Simulation summary

wurtzite aluminium nitride, V_Al–Zn_Al center, charge 0, spin 1, about Cs symmetry, nucleus: Al with 4 N at 1.85 to 1.90 Å, 4.66 Å from the atom with the most spin, mean of 2 alike by PBEsol on HSE06 geometries (remark: the ground state is unsure; may be spin-contaminated; the isotropic part lacks core polarization) → isotropic hyperfine parameter a for ²⁷Al 8.98 MHz, ²⁷Al dipolar hyperfine coupling b (A∥ = a_iso + 2b) -0.34 MHz
sapphire (aluminum(III) oxide), Ir_Al center, charge -2, spin 1, about C3 symmetry, nucleus: Al with 6 O at 1.91 to 1.93 Å, 2.7 Å from the atom with the most spin by DD-PBE0 on HSE06 geometries (remark: this charge is never the stable one; the isotropic part lacks core polarization) → isotropic hyperfine parameter a for ²⁷Al -3.25 MHz, ²⁷Al dipolar hyperfine coupling b (A∥ = a_iso + 2b) 0.70 MHz